At the HSEsol level, a (110)-oriented surface of La₄YCu₅ (P4/mmm) (thickness t = 7.5 Å) (remark: doubtful: the cells may differ in a second way, such as a distortion that only some of them made, so their differences needn't come from the stated change) shows an electron work function of 2.98 eV.

According to HSE03, a (001)-oriented surface of Ta₂WC₃ (I4/mmm) (thickness t = 13.2 Å) (remark: doubtful) has an electron work function of 3.83 eV.

At the HSE06 hybrid DFT level, a (010)-oriented surface of Ir₂NiCu₂Al₅ (Amm2) (thickness t = 8.3 Å) shows an electron work function of 4.78 eV.

At the HISS level, the (001) surface of Rh8Co (I4/mmm) (3.7 Å film) (remark: not the ground state; doubtful) shows an electron work function of 4.41 eV.

According to r2SCAN meta-GGA, a (11-20)-oriented surface of UPt (R-3m) (thickness t = 8.5 Å) (remark: doubtful: the cell isn't fully relaxed) has an electron work function of 2.88 eV.

At the mBEEF level, the (11-20) surface of AlNbC2 (R-3m) (7.8 Å film) shows an electron work function of 4.69 eV.

According to r2SCAN meta-GGA, a freestanding sheet of InSb₂Se (R3m) (layer count 2) (remark: doubtful) has an electron work function of 5.32 eV.

According to HSE12s, the (11-20) surface of Co2AgCu (R3m) (5.2 Å film) (remark: doubtful: the cells may be in different spin or electronic states, so their differences needn't come from the stated change) has an electron work function of 4.16 eV.

According to HLE17, a (110)-oriented surface of Mg₂NiAg (Fm-3m) (thickness t = 4.5 Å) has an electron work function of 3.92 eV.

According to r2SCAN meta-GGA, a film with its surfaces parallel to the (100) planes of FePd₂Cu (t_film ≈ 8 Å, surface ∥ parent {110}_tet, Zn replacing the outermost Cu) has an electron work function of 4.52 eV.

According to r2SCAN meta-GGA, Cl incorporated on the Se sublattice (ClSe) (site 4 of 6) in a sheet of PdZrWSe₆ (1/18 substitution) (remark: doubtful) has an electron work function of 5.48 eV.

According to GAM, a (10-10)-oriented surface of GaAl₂C (P6₃/mmc) (thickness t = 10.6 Å) has an electron work function of 3.90 eV.

According to r2SCAN meta-GGA, a (110)-oriented surface of Ca₃LaGe₂ (Pmc2₁) (thickness t = 12.7 Å) has an electron work function of 3.35 eV.

According to r2SCAN+SOC, a (100)-oriented surface of SrRh₂Sn₂ (P4/nmm) (thickness t = 4.5 Å) has an electron work function of 3.60 eV.

At the BEEF-vdW level, a (100)-oriented surface of MoRh₂ (Pnma) (thickness t = 7.1 Å) shows an electron work function of 4.89 eV.

According to v2-sregTM, a (010)-oriented surface of BaSrGe₂ (Pmc2₁) (thickness t = 18.8 Å) has an electron work function of 2.60 eV.

At the TASK level, a (110)-oriented surface of Pt₃Ag₂ (I4/mmm) (thickness t = 7.8 Å) shows an electron work function of 4.61 eV.

At the r2SCAN meta-GGA level, a (110)-oriented surface of Y₅PtZn₄ (P4/mmm) (thickness t = 5.0 Å) shows an electron work function of 3.32 eV.

At the GGA-PBEsol level, a (11-20)-oriented surface of LaPtPdIn (P-6m2) (thickness t = 11.5 Å) shows an electron work function of 3.60 eV.

At the r2SCAN meta-GGA level, a (010)-oriented surface of TiTaW₂ (Imm2) (thickness t = 4.5 Å) shows an electron work function of 4.58 eV.

According to HSE06 hybrid DFT, a (101)-oriented surface of Ta₄FePt (P4/mcc) (thickness t = 3.9 Å) has an electron work function of 4.16 eV.

According to r2SCAN+D3(BJ)+SOC, a neutral Se-site vacancy (VSe) (site 1 of 5) in a sheet of Hf₂TaSSe₅ (supercell of 27 atoms) has an electron work function of 4.93 eV.

According to r2SCAN+SOC, a (10-10)-oriented surface of Hf₃AuCu₂Zn₃ (P-62m) (thickness t = 12.0 Å) has an electron work function of 3.97 eV.

At the rev-vdW-DF2 level, the (100) surface of La3Pd (Pnma) (7.2 Å film) shows an electron work function of 3.01 eV.

According to vdW-DF3-opt2, a (0001)-oriented surface of Y₂Pd₆B (R-3m) (thickness t = 18.5 Å) has an electron work function of 4.55 eV.

According to HSE12s, a (010)-oriented surface of Fe₉Ge (C2/m) (thickness t = 7.9 Å) has an electron work function of 4.36 eV.

At the BEEF-vdW level, a (110)-oriented surface of PtCu₄ (I4/mmm) (thickness t = 7.7 Å) shows an electron work function of 5.08 eV.

According to r2SCAN meta-GGA, a film with its surfaces parallel to the (11-20) planes of TaNi₂P₂ (approximately 15 Å thick, indexed in the unit cell of the ordered structure) has an electron work function of 4.79 eV.

According to MVS, a (11-20)-oriented surface of Ti₂Ni₃Si₄ (P-3m1) (thickness t = 7.6 Å) has an electron work function of 4.52 eV.

According to AM05, a (100)-oriented surface of YZrAs (P4/nmm) (thickness t = 6.1 Å) has an electron work function of 2.88 eV.

According to HSE06 hybrid DFT, a (110)-oriented surface of FeCo₄ (I4/m) (thickness t = 13.2 Å) has an electron work function of 3.91 eV.

At the DFT-LDA level, the (110) surface of VNi2Al (P4/mmm) (3.7 Å film) shows an electron work function of 4.58 eV.